DFT results

Compound	Space group	Case	Theory	Remark	Result
CePdP	P6_3/mmc, no. 194	-	PBEsol	-	DOS spin polarization near E_F 75.44 %; maximum spin magnetic moment on a single atom 0.738 μ_B
FeNi5Ga2	I4/mmm, no. 139	(100) surface, 9.2 Å slab	PBEsol	doubtful	DOS spin polarization near E_F -31.84 %